Simulation summary

crystal & symmetry & case & theory & remark & result \\
\hline
SnSSe & P6$_{3}$mc, #186 & free-standing 2D crystal, 3 ML & PBEsol+D3(BJ) & doubtful & EA 5.93 eV \\
Hf$_{2}$Si$_{2}$PI & P4mm, #99 & - & PBE & - & mean atomic volume 20.1 Å³/atom \\